DFT results

Within PBE, Gd2NiCu3 (space group Pmc21) is found to have a mass per unit volume of 8.65 g/cm3, a ΔE vs. competing phases of 12 meV atom⁻¹, a cohesive energy of 4.06 eV/atom and a DOS at the Fermi level of 0.65 per eV per atom. ZrNiAl-type SnPtLa (no spin) was studied in PBE, where its mass per unit volume equals 10.35 g/cm3, its cohesive energy equals 5.38 eV/atom and its DOS at the Fermi level equals 0.32 per eV per atom. Within r2SCAN, Au3TlI4 (space group P-1) is found to have a mass per unit volume of 7.43 g/cm3, a ΔE vs. competing phases of 24 meV atom⁻¹ and a cohesive energy of 2.40 eV/atom. Within r2SCAN+rVV10, CaRh2GaSi (space group I4mm) is found to have a mass per unit volume of 6.64 g/cm3, a ΔE vs. competing phases of -16 meV atom⁻¹, a cohesive energy of 5.26 eV/atom and a DOS at the Fermi level of 0.38 per eV per atom.